Calculated properties

With HSE06, we obtain for B on a lattice site paired with a vacancy in c-silicon (charge -1, spin 1, about C3v symmetry, nucleus: Si with 3 Si at 2.36 to 2.37 Å, with the most spin, mean of 3 alike) a Voronoi atomic spin population ρ of 0.392 electrons, a s contribution to the site's PAW-sphere spin magnetisation of 0.054 electrons, an atomic p spin population ρp (PAW sphere) of 0.118 electrons and a d contribution to the site's PAW-sphere spin magnetisation of 0.001 electrons.